compound & case & theory & remark & isotropic ¹¹B hyperfine coupling constant [MHz] & dipolar hyperfine coupling T of ¹¹B (A∥ = a$_{iso}$ + 2T) [MHz] \\
\hline
zinc-blende boron nitride & $\mathrm{C_{N}}$-$\mathrm{V_{N}}$ pair, charge +1, spin 1/2, about Cs symmetry, nucleus: B with 1 C at 1.49 Å and 2 N at 1.50 Å, 2.94 Å from the atom with the most spin & DFT-HSE06 & in a test radical the isotropic part was over 25% off the all-electron value & 4.65 & 4.84 \\